compound & symmetry & case & method & remark & elastic constant C44 [GPa] & Poisson's ratio (Hill average) & longitudinal speed of sound in a polycrystal [km/s] & transverse speed of sound in a polycrystal [km/s] & elastic Debye temperature [K] \\
\hline
HgCdSeTe & R3m & constrained to the HgZnSeTe lattice & RPBE & doubtful & 6.31 & 0.426 & 3.088 & 1.111 & 118.5 \\
PbCuPF & P4/mmm & - & PET-MAD-S 1.6 (machine-learned potential) & - & 18.64 & 0.304 & 3.832 & 2.035 & 253.2 \\
SnZnSeTe & P4/mmm & - & PET-MAD-S 1.6 (machine-learned potential) & - & 21.21 & 0.265 & 3.795 & 2.147 & 241.6 \\
SrPd2AsGe & I4mm & - & PET-MAD-S 1.6 (machine-learned potential) & - & 40.20 & 0.319 & 4.080 & 2.103 & 259.0 \\